DFT results

We ran DFT (LDA) on HfZrAl (P63/mmc) and found that its D(E) averaged from about 0.4 eV below to about 0.4 eV above E_F is 0.877 states/eV per atom and its mixing energy relative to Zr2Al and Hf2Al in the P63/mmc structure is 8.689 meV atom⁻¹.

When Mn3Cr2V (P4/mmm) is calculated with DFT-r2SCAN (remark: doubtful: a missing or small moment may come from starting with too little spin, or none), the D(E) averaged from about 0.4 eV below to about 0.4 eV above E_F is 1.194 states/eV per atom.

We ran r2SCAN+rVV10 on B2 ruthenium aluminide (Pm-3m) and found that its D(E) averaged from about 0.4 eV below to about 0.4 eV above E_F is 0.728 states/eV per atom.

When Ni4GeSi3 (Cmc21) is calculated with HSE12, the D(E) averaged from about 0.4 eV below to about 0.4 eV above E_F is 0.179 states/eV per atom.

When a neutral Au vacancy (4-fold site) in Sr2Au3CuGa4 (C222) (30-atom cell) is calculated with AM05, the D(E) averaged from about 0.4 eV below to about 0.4 eV above E_F is 0.448 states/eV per atom.

We ran HSEsol on neutral H_i in Pd4Ge (Cmmm) (30 atoms/cell) and found that its D(E) averaged from about 0.4 eV below to about 0.4 eV above E_F is 0.304 states/eV per atom.

We ran HISS on Rh7MoNb8 (Fmmm) (closely spaced impurity pair) and found that its D(E) averaged from about 0.4 eV below to about 0.4 eV above E_F is 0.677 states/eV per atom.

We ran BEEF-vdW on Ti_V in cubic V2FeO4 (on 1 of 8 sublattice sites) and found that its D(E) averaged from about 0.4 eV below to about 0.4 eV above E_F is 0.711 states/eV per atom, its electron spin polarization in an energy window around E_F is -91.30 %, its total spin magnetic moment of the cell is 1.007 μB and its highest spin magnetic moment among all atomic sites is 3.376 μB.

We ran DFT-r2SCAN on Cu_Co in Heusler AlCo2Nb (Fm-3m) (25% Cu substitution) and found that its D(E) averaged from about 0.4 eV below to about 0.4 eV above E_F is 0.370 states/eV per atom, its electron spin polarization in an energy window around E_F is -12.71 %, its total spin magnetic moment of the cell is 2.91 μB and its highest spin magnetic moment among all atomic sites is 1.391 μB.

We ran DFT-HSE06 on FeIrMnAl (F-43m) and found that its D(E) averaged from about 0.4 eV below to about 0.4 eV above E_F is 0.514 states/eV per atom, its electron spin polarization in an energy window around E_F is -37.37 % and its highest spin magnetic moment among all atomic sites is 4.143 μB.

We ran mBEEF on Zn6CaSr5 (C2/m) and found that its D(E) averaged from about 0.4 eV below to about 0.4 eV above E_F is 0.697 states/eV per atom.

We ran DFT (LDA) on SnSTe (I41md) and found that its D(E) averaged from about 0.4 eV below to about 0.4 eV above E_F is 0.408 states/eV per atom.

We ran DFT-PBEsol on Ir_Pt in Pd3Pt (P-6m2) (on 1 of 9 sublattice sites) and found that its D(E) averaged from about 0.4 eV below to about 0.4 eV above E_F is 1.672 states/eV per atom.

We ran HSEsol on neutral Mo_Ga (10-fold site) in Ga5MoSc2 (I4mm) (32 atoms/cell) and found that its D(E) averaged from about 0.4 eV below to about 0.4 eV above E_F is 0.287 states/eV per atom.

We ran WC on Mg3Ru2Ga3 (P-62m) and found that its D(E) averaged from about 0.4 eV below to about 0.4 eV above E_F is 0.479 states/eV per atom.

When Cd_In (12-fold site) in In4Rh2Sc3 (P-6) (on 1 of 12 sublattice sites) is calculated with DFT-r2SCAN, the D(E) averaged from about 0.4 eV below to about 0.4 eV above E_F is 0.519 states/eV per atom.

We ran rVV10 on Al4Mo2Sc (I4/mmm) and found that its D(E) averaged from about 0.4 eV below to about 0.4 eV above E_F is 0.499 states/eV per atom.

We ran DFT-r2SCAN on neutral Va_Ti (site 2 of 2) in Ti4Ba3O9 (R-3m) (32 atoms/cell) and found that its D(E) averaged from about 0.4 eV below to about 0.4 eV above E_F is 0.218 states/eV per atom, its electron spin polarization in an energy window around E_F is 70.97 %, its total spin magnetic moment of the cell is 4 μB and its highest spin magnetic moment among all atomic sites is 0.602 μB.

We ran mBEEF on neutral H_i in CuCaSb (P63/mmc) (24 atoms/cell) (remark: doubtful: the average over energy may be far from the value at the Fermi level itself, and can even change the other way) and found that its D(E) averaged from about 0.4 eV below to about 0.4 eV above E_F is 0.165 states/eV per atom.

We ran r2SCAN+rVV10 on neutral Fe_Hf (next to 7 Co and 1 Fe) in Co2FeHf3 (P-3m1) (36 atoms/cell) and found that its D(E) averaged from about 0.4 eV below to about 0.4 eV above E_F is 0.438 states/eV per atom, its electron spin polarization in an energy window around E_F is 43.80 %, its total spin magnetic moment of the cell is 16.64 μB and its highest spin magnetic moment among all atomic sites is 3.303 μB.

When Sr_Ca in RhLa2CaBa (P2/m) (on 1 of 6 sublattice sites) is calculated with DFT-PBEsol, the D(E) averaged from about 0.4 eV below to about 0.4 eV above E_F is 1.138 states/eV per atom.

We ran rev-vdW-DF2 on Hf substituting for Zr in YZrMo4 (F-43m) (1 in 4) and found that its D(E) averaged from about 0.4 eV below to about 0.4 eV above E_F is 0.894 states/eV per atom.

We ran DFT-r2SCAN on neutral Va_La in HfLaP2 (R-3m) (28 atoms/cell) and found that its D(E) averaged from about 0.4 eV below to about 0.4 eV above E_F is 0.286 states/eV per atom.

We ran AM05 on neutral B_i in V-phase AlSc2Si2 (30 atoms/cell) and found that its D(E) averaged from about 0.4 eV below to about 0.4 eV above E_F is 0.400 states/eV per atom.